DFT results

According to r²SCAN+rVV10, the band of the torsion of OH bonded to Si (2 modes per cell) at the reacting site before the step O-H* + O-MoCl4* → (O)2MoCl3* + HCl (earlier: MoCl5 binds at O-H and loses Cl as HCl) on amorphous SiO2 with 4.1 OH per nm² (1.5 nm² cell) (remark: such values missed their lab check in r2SCAN+rVV10; one small patch, and a learned potential made the glass) has a harmonic vibrational frequency (intensity-weighted average) of 435 1/cm and an ω_harm (D in place of H) of 313 1/cm. According to HSE06, vanadium replacing In in bixbyite indium oxide (most favourable atomic arrangement for each defect charge) (remark: the supercell may bias an open shell's anisotropy; not checked against measurements) has a ΔE^f (q = 0, hydrostatic, ΔV/V0 = -1.5%) of -116 meV, a ΔE^f (q = 0, hydrostatic, ΔV/V0 = +1.5%) of 111 meV, a strain-induced change in formation energy of the defect in charge state 0, most favourable orientation, (001) biaxial strain of -2% of -162 meV, a strain-induced change in formation energy of the defect in charge state 0, most favourable orientation, (001) biaxial strain of +2% of 146 meV, an E_form(ε = -1%) − E_form(ε = 0), uniaxial σ ∥ [110], q = 0, lowest-energy orientation of -27 meV and an E_form(ε = +1%) − E_form(ε = 0), uniaxial σ ∥ [110], q = 0, lowest-energy orientation of 24 meV. According to r²SCAN ΔSCF, a Zn atom (with a share of the trapped electrons; neighbours O at 1.94, 2.02 and 2.02 Å; nearest metal In at 2.66 Å; 1.62 Å from the defect) at an O vacancy (charge 0; the missing O was bonded to 1 In, 1 Ga and 2 Zn; nearest metals Zn at 1.6 Å, In at 1.9 Å, Zn at 2.3 Å, Ga at 2.5 Å and Zn at 3.2 Å) in amorphous indium gallium zinc oxide with an atomic ratio of In:Ga:Zn = 1:1:2 (remark: not checked against measurements; a learned potential made the glass; it may ionize in a larger cell; includes a lasting rearrangement of the glass) has a zinc 2p core-level binding energy minus its mean value in the film without defects of -0.42 eV. According to r²SCAN+rVV10, the reaction Ru(dmbd)(CO)3 → Ru(dmbd)(CO)2* + CO* (Ru(dmbd)(CO)3 = tricarbonyl(2,3-dimethylbutadiene)ruthenium) on pristine TiN(100) (1.16 nm² surface unit cell) (remark: not checked against measurements) has a reaction energy before product desorption, relative to the separated reactants, with the surface annealed of -1.51 eV. At the r²SCAN-D4//ωB97X-D3(BJ) level, the gas-phase dissociative electron attachment e⁻ + TeH(SiMe3) → TeH + SiMe3⁻ (remark: not checked against measurements) shows a thermochemical onset at 0 K of 2.10 eV. At the RPBE + dilute-defect thermodynamics level, YSi (yttrium monosilicide) (space group Cmcm) (off-stoichiometric, +0.2 at.% Y) (remark: the same calculation in r2SCAN missed its lab check on diffusion in compounds; a lower path may exist) shows a total effective activation energy Qc for diffusion parallel to the c axis by the Si antisite/vacancy defect pair at 300 °C, sum of formation and migration terms of 10.60 eV, a Q_eff for c-axis diffusion via divacancies at 300 °C, E_f + Em of 4.53 eV and an apparent activation energy for diffusion parallel to c by the Si interstitial mechanism at 300 °C, formation and migration energies combined of 5.37 eV. According to B2GP-PLYP-D3(BJ)//ωB97X-D3(BJ), gaseous NbF2Cl3 (name: trichlorodifluoroniobium) (remark: not checked against measurements) has a first vertical ionization energy of 12.29 eV, an adiabatic ionization energy of 10.66 eV, a vertical electron affinity (VEA) of 1.88 eV, an adiabatic electron affinity of 2.96 eV and an anion VDE of 3.34 eV. According to r²SCAN-D4//ωB97X-D3(BJ), the gas-phase EI fragmentation pathway NbFCl3 + e⁻ → NbCl3 + F⁺ + 2e⁻ (remark: not checked against measurements) has a thermochemical onset at 0 K of 23.22 eV. At the r²SCAN+rVV10 level, Si,C-codoped wurtzite Al0.67Sc0.33N with 4.17% of the cation sites occupied by Si and 4.17% of the anion sites by C (cell and ions relaxed to zero stress, one Al30Sc16Si2C2N46 SQS cell, single ferroelectric domain) (remark: not checked against measurements) shows an elastic stiffness constant C11 of 315 GPa, an elastic stiffness constant C12 of 154 GPa, an elastic stiffness constant C13 of 131 GPa, an elastic stiffness constant C33 of 219 GPa and an elastic stiffness constant C44 of 105 GPa. According to HSE06 on r²SCAN geometries, an In atom (neighbours O at 2.13, 2.22, 2.30, 2.36, 2.36 and 2.54 Å; H at 1.95 Å; nearest metal Ga at 3.19 Å; 1.95 Å from the defect) at an O vacancy holding two H (charge 0; as two H on metals; the missing O was bonded to 1 In and 2 Ga; nearest metals Ga at 1.9 Å, Ga at 2.0 Å, In at 2.2 Å, In at 3.2 Å and Ga at 3.2 Å) in amorphous In-Ga oxide (In:Ga = 1:1) (remark: such values missed their lab check, which had only other elements; a learned potential made the glass) has a nuclear quadrupole interaction constant C_Q(¹¹⁵In) of -202 MHz and a ηQ of 0.27. At the ωB97M-V//ωB97X-D3(BJ) level, gaseous HONH (remark: not checked against measurements) shows an adiabatic electron affinity of 0.01 eV. At the r2SCAN level, an O atom (bonded to 2 In and 1 Ga; 2.92 Å from the defect) at an O vacancy holding two H (charge 0; as two H on metals; the missing O was bonded to 3 In and 1 Zn; nearest metals In at 1.9 Å, In at 2.5 Å, In at 2.5 Å, Zn at 2.6 Å and In at 3.6 Å) in amorphous indium gallium zinc oxide with an atomic ratio of In:Ga:Zn = 5:1:3 (remark: such values missed their lab check; a learned potential made the glass) shows an electric quadrupole coupling constant C_Q of the O-17 nucleus of 4.69 MHz and a ηQ of 0.36.